DFT results

r2SCAN+rVV10 run on Cs₃Mg₂Cl₇ in I4/mmm, #139 finished: theoretical density = 3.37 g/cm³, decomposition energy (negative if stable) = 5 meV per atom, cohesive energy (E_coh) = 3.61 eV/atom
r2SCAN+rVV10 run on BiAlBr6 in R3 finished: theoretical density = 4.78 g/cm³, decomposition energy (negative if stable) = 13 meV per atom, cohesive energy (E_coh) = 2.91 eV/atom
DFT (r2SCAN) run on NaScF₄ in I4/mcm, #140 finished: theoretical density = 3.45 g/cm³, cohesive energy (E_coh) = 5.25 eV/atom
r2SCAN+rVV10 run on LuAlC in Cmcm, #63 finished: theoretical density = 7.79 g/cm³, decomposition energy (negative if stable) = 4 meV per atom, cohesive energy (E_coh) = 5.92 eV/atom, DOS at E_F = 0.11 per eV per atom
r2SCAN+rVV10 run on CsTlGe2I6 in R3 finished: theoretical density = 5.02 g/cm³, decomposition energy (negative if stable) = 31 meV per atom, cohesive energy (E_coh) = 2.67 eV/atom
DFT (r2SCAN) run on Hg₃Nb₃O₉Se in I4̄2d, #122 finished: theoretical density = 8.09 g/cm³, cohesive energy (E_coh) = 5.06 eV/atom
DFT (r2SCAN) run on ScMgH₄ in P4/mmm, #123 finished: theoretical density = 2.30 g/cm³, decomposition energy (negative if stable) = 55 meV per atom, DOS at E_F = 0.19 per eV per atom
DFT (r2SCAN) run on Li₂ZnSi₂ in I4₁/amd, #141 finished: theoretical density = 3.03 g/cm³, decomposition energy (negative if stable) = 60 meV per atom, cohesive energy (E_coh) = 2.99 eV/atom, DOS at E_F = 0.06 per eV per atom
DFT (r2SCAN) run on Mn3NiH in P-4m2 finished: theoretical density = 6.87 g/cm³, decomposition energy (negative if stable) = 70 meV per atom, cohesive energy (E_coh) = 3.40 eV/atom, DOS at E_F = 0.56 per eV per atom
DFT (r2SCAN) run on RbMoO3(IO3) in Pna21 finished: theoretical density = 4.56 g/cm³, decomposition energy (negative if stable) = -10 meV per atom, cohesive energy (E_coh) = 4.24 eV/atom
DFT (r2SCAN) run on Hf₂TaN₃ in R3m, #160 finished: theoretical density = 14.28 g/cm³, cohesive energy (E_coh) = 7.50 eV/atom, DOS at E_F = 0.036 per eV per atom
DFT (PBEsol) run on Lu₃ZnC in Pm3̄m, #221 finished: theoretical density = 9.80 g/cm³, DOS at E_F = 0.77 per eV per atom
vdW-DF3-opt2 run on beta-GaSe finished: theoretical density = 4.96 g/cm³, decomposition energy (negative if stable) = -66 meV per atom; vs expt.: density = 5.03 g/cm³ (hexagonal)
r2SCAN+rVV10 run on Cs₂HgCl₄ in Pnma, #62 finished: theoretical density = 4.19 g/cm³, decomposition energy (negative if stable) = 17 meV per atom, cohesive energy (E_coh) = 2.81 eV/atom
optB86b-vdW run on Zr₂PCl₂ in P3̄m1, #164 finished: theoretical density = 4.41 g/cm³, decomposition energy (negative if stable) = 16 meV per atom, DOS at E_F = 0.26 per eV per atom
r2SCAN+rVV10 run on K₃Na₂Hg₃ in P6₃/mcm, #193 finished: theoretical density = 4.63 g/cm³, decomposition energy (negative if stable) = 24 meV per atom, cohesive energy (E_coh) = 1.07 eV/atom, DOS at E_F = 0.41 per eV per atom
r2SCAN+rVV10 run on SO2 in P41212 finished: theoretical density = 2.07 g/cm³, cohesive energy (E_coh) = 3.99 eV/atom; vs expt.: SO2 (phase not stated): density = 1.9 g/cm³
DFT (r2SCAN) run on Ga₂Al₄Si₅P₅ in P4̄m2, #115 finished: theoretical density = 2.74 g/cm³, cohesive energy (E_coh) = 4.18 eV/atom, DOS at E_F = 0.057 per eV per atom
DFT (PBEsol) run on Sc2NS in R-3m finished: theoretical density = 4.06 g/cm³, DOS at E_F = 0.35 per eV per atom
r2SCAN+rVV10 run on BiSeBr in Pnma finished: theoretical density = 6.73 g/cm³, decomposition energy (negative if stable) = 25 meV per atom, cohesive energy (E_coh) = 2.85 eV/atom; vs expt.: density = 6.94 g/cm³ (298 K, X-ray)
DFT (r2SCAN) run on CaGa2F6 in R-3 finished: theoretical density = 2.58 g/cm³, cohesive energy (E_coh) = 4.53 eV/atom
r2SCAN+rVV10 run on CdZnSi₂As₄ in P222₁, #17 finished: theoretical density = 4.93 g/cm³, cohesive energy (E_coh) = 3.32 eV/atom
DFT (r2SCAN) run on ThAu₂In in Fm3̄m, #225 finished: theoretical density = 13.49 g/cm³, decomposition energy (negative if stable) = -44 meV per atom, cohesive energy (E_coh) = 4.49 eV/atom, DOS at E_F = 0.48 per eV per atom
DFT (r2SCAN) run on Cs₅Pb₃F₁₁ in Ima2, #46 finished: theoretical density = 5.44 g/cm³, decomposition energy (negative if stable) = 4 meV per atom, cohesive energy (E_coh) = 3.87 eV/atom